DFT results

| formula | functional | shear modulus [GPa] | E [GPa] |
|---|---|---|---|
| kagome FeSn | r2SCAN | 52.4 | 133 |